First-principles data

| Crystal | Space group | Theory | Average volume per atom [Å³ per atom] |
|---|---|---|---|
| EuSb2O4I | P4/mmm | r²SCAN | 17.9 |
| Sr₂ScOsO₆ | Cmc2₁, No. 36 | r²SCAN | 12.8 |